DFT results

Within an optimally tuned hybrid (PBE-based), La2ZnO4 (Cmce) is found to have a tuned share of exact exchange at short range of 22.6 % and a spread of the Wannier function that it's tuned on of 1.46 Å².